At the GGA-PBEsol level, orthorhombic indium monosulfide (shear strain of +1.5% between the [100] and [001] directions) shows an average distance from each atom to its closest neighbor of 2.516 angstrom, a min. S–1NN distance of 2.516 angstrom and a longest S bond length in the first coordination shell of 2.576 angstrom.
According to PBE+D3(BJ), monoclinic ordered GaSe0.875S0.125 in Cm, #8 (shear strain of +1.5% between the [100] and [010] directions) has an average distance from each atom to its closest neighbor of 2.443 angstrom, a min. Ga–1NN distance of 2.377 angstrom and a longest Ga bond length in the first coordination shell of 2.493 angstrom.
According to PBE+D3(BJ), hexagonal gallium(II) sulfide ((0001) plane strained biaxially by +2%, remaining dimensions unchanged) has an average distance from each atom to its closest neighbor of 2.376 angstrom, a min. Ga–1NN distance of 2.376 angstrom and a longest Ga bond length in the first coordination shell of 2.461 angstrom.
At the GGA-PBEsol level, YScGaN3 in P3m1 (-3.6% biaxial strain in the (0001) plane, other dimensions held) shows an average distance from each atom to its closest neighbor of 2.181 angstrom, a min. Y–1NN distance of 2.296 angstrom and a longest Y bond length in the first coordination shell of 2.305 angstrom.
According to GGA-PBE, rhombohedral C8 Si7 Ta1 in R3m, #160 (+2.4% strain along [0001], no Poisson relaxation) has an average distance from each atom to its closest neighbor of 1.924 angstrom, a min. C–1NN distance of 1.911 angstrom and a longest C bond length in the first coordination shell of 2.058 angstrom.
At the r²SCAN level, Pb3CdTe4 in Imma (-2.4% biaxial strain in the (100) plane, other dimensions held) shows an average distance from each atom to its closest neighbor of 3.033 angstrom, a min. Pb–1NN distance of 3.087 angstrom and a longest Pb bond length in the first coordination shell of 3.271 angstrom.
At the GGA-PBEsol level, VGe2Sb in R3m (+1.6% biaxial strain in the (0001) plane, other dimensions held) shows an average distance from each atom to its closest neighbor of 2.589 angstrom, a min. Ge–1NN distance of 2.539 angstrom and a longest Ge bond length in the first coordination shell of 3.071 angstrom.
At the GGA-PBE level, orthorhombic Al1 Ge1 Pt3 Zn3 in Amm2, #38 (in the Pt3Zn3AlSn lattice) shows an average distance from each atom to its closest neighbor of 2.617 angstrom and an average of the 10 shortest interatomic distances from the Ge site of 2.789 angstrom.
At the rev-vdW-DF2 level, trigonal ordered VSe0.5Te1.5 in P3m1, #156 (in the Mo2SeTe3 lattice) shows an average distance from each atom to its closest neighbor of 2.628 angstrom and an average of the 6 shortest interatomic distances from the V site of 2.647 angstrom.
At the GGA-PBE level, hexagonal N5 V2 W3 in P-6m2, #187 (+2.4% strain along [0001], no Poisson relaxation) shows an average distance from each atom to its closest neighbor of 2.158 angstrom, a min. V–1NN distance of 2.110 angstrom and a longest V bond length in the first coordination shell of 2.136 angstrom.
According to GGA-PBEsol, orthorhombic Mn1 O4 W1 in Cmmm, #65 (in the CrMnO4 lattice) has an average distance from each atom to its closest neighbor of 1.833 angstrom and an average of the 6 shortest interatomic distances from the W site of 1.924 angstrom.
At the GGA-PBEsol level, rhombohedral Cr2O3 (chromic oxide) in R-3c, #167 (+2.25% strain along [11-20], no Poisson relaxation) shows an average distance from each atom to its closest neighbor of 1.950 angstrom, a min. O–1NN distance of 1.949 angstrom and a longest O bond length in the first coordination shell of 2.011 angstrom.
According to GGA-PBEsol, tetragonal Lu2 Nb1 O8 V1 in I-4, #82 (in the Ce2NbVO8 lattice) has an average distance from each atom to its closest neighbor of 1.907 angstrom and an average of the 8 shortest interatomic distances from the Lu site of 2.405 angstrom.
According to rev-vdW-DF2, WMoSe2Te2 in P-6m2 (+2% uniaxial strain along [11-20], other dimensions held) has an average distance from each atom to its closest neighbor of 2.639 angstrom, a min. Te–1NN distance of 2.710 angstrom and a longest Te bond length in the first coordination shell of 2.720 angstrom.
According to GGA-PBE, Cd4Ca4As3PCl4 in P-6m2 (+1% biaxial strain in the (0001) plane, other dimensions held) has an average distance from each atom to its closest neighbor of 2.715 angstrom, a min. P–1NN distance of 2.664 angstrom and a longest P bond length in the first coordination shell of 2.664 angstrom.
According to GGA-PBEsol, trigonal Al1 Ga2 N1 P2 in P3m1, #156 ((11-20) plane strained biaxially by -1.5%, remaining dimensions unchanged) has an average distance from each atom to its closest neighbor of 2.110 angstrom, a min. N–1NN distance of 1.870 angstrom and a longest N bond length in the first coordination shell of 1.870 angstrom.